First-principles data

Q: What does r²SCAN give for TiAlC2 in P4/mmm (remark: without LO-TO splitting)?
A: The highest zone-center phonon is 605 cm⁻¹.

Task: estimate the SevenNet-l3i5 (machine-learned potential) result for Sn2Ga2Co3 in Cm, no. 8 (remark: without LO-TO splitting).
Answer: highest zone-center phonon 247 cm⁻¹

Q: What does PET-OMat-S (machine-learned potential) give for WNb in Cmmm, no. 65 ([010] axis strained uniaxially by -0.75%) (remark: without LO-TO splitting)?
A: The highest zone-center phonon is 220 cm⁻¹.

Task: estimate the GGA-PBE result for ordered InGa0.5Al0.5O3 in P-6m2, no. 187 (-4.5% biaxial strain parallel to (0001)) (remark: without LO-TO splitting).
Answer: highest zone-center phonon 676 cm⁻¹

Measurements on HfO2 (monoclinic, P21/c) find a highest zone-centre phonon of 774 cm⁻¹ (highest Raman-active mode, Raman spectroscopy).
Q: What does SevenNet-0+D3(BJ) (machine-learned potential) give for anatase HfO2 (remark: without LO-TO splitting)?
A: The highest zone-center phonon is 616 cm⁻¹.

Task: estimate the rev-vdW-DF2 result for CdCl2-type NiCl2 in R-3m, no. 166 (remark: without LO-TO splitting).
Answer: highest zone-center phonon 260 cm⁻¹

Task: estimate the PET-OMat-S (machine-learned potential) result for ordered Sn0.5Si0.5O2 in Cmmm, no. 65 (remark: without LO-TO splitting).
Answer: highest zone-center phonon 794 cm⁻¹

Q: What does PET-OMat-S (machine-learned potential) give for double perovskite Ba2ScNbO6 in Fm-3m (remark: without LO-TO splitting)?
A: The highest zone-center phonon is 759 cm⁻¹.

Q: What does LDA give for a sheet of InTe (remark: without LO-TO splitting)?
A: The highest zone-center phonon is 212 cm⁻¹.

Task: estimate the LDA result for Sr2HfSnO6 in I4/m (remark: without LO-TO splitting).
Answer: highest zone-center phonon 810 cm⁻¹

Q: What does GGA-PBE give for In2CuAu in P-3m1, no. 164 (remark: without LO-TO splitting)?
A: The highest zone-center phonon is 190 cm⁻¹.

Experiment gives unstrained TiPbO3 (tetragonal, P4mm) a highest zone-centre phonon of 794 cm⁻¹ (single crystal, A1(LO3) mode, Raman).
Q: What does GGA-PBEsol give for tetragonal TiPbO3 in P4mm, no. 99 (-0.8% biaxial strain parallel to (001)) (remark: without LO-TO splitting)?
A: The highest zone-center phonon is 683 cm⁻¹.